{"compound": "a single Mg adatom on Ni(100)", "method": "RPBE", "distance to the nearest Ni atom (at the easiest hop's saddle) [Å]": 2.47, "height above the clean surface's outermost atom (at the easiest hop's saddle) [Å]": 2.05, "Bader charge (at the easiest hop's saddle) [e]": 1.02, "magnitude of its Hirshfeld spin moment (at the easiest hop's saddle) [μB]": 0.02}